* Re₄S₄Te₃Se (R3m), +1% biaxial strain parallel to (0001): rev-vdW-DF2 atomic volume 21 A^3/atom
* Pb₂Mg₂SSe₃ (P3m1): PBEsol theoretical band gap 1.4 eV
* Ag₂CaS₂ (P3̄m1): LDA atomic volume 19 A^3/atom
* Ti₄P₅ (I4/m): MS-B86bl (remark: doubtful: it includes the strain energy of another functional's geometry) E_form -0.9 eV per atom
* MgLiSeCl (R3m): r2SCAN (remark: doubtful) hole effective mass (harmonic mean over directions) 0.672 m0
* AgBO₂ (silver metaborate) (C2/c): LDA (remark: doubtful: it includes the strain energy of another functional's geometry) E_form -1.7 eV per atom
* Mo₅W₃ (P4mm), with the lattice vectors of Ta₃Mo₅: LAK (remark: doubtful) density of electronic states g(E) within roughly 0.2 eV on either side of the Fermi level 0.454 states/eV per atom
* ScLaO₂ (R3̄m): r2SCAN modulus of rigidity (Hill average) 45.05 GPa, modulus of elasticity (Hill average) 118.3 GPa, c11 150.1 GPa, c12 64.16 GPa, c13 79.59 GPa, c33 222.3 GPa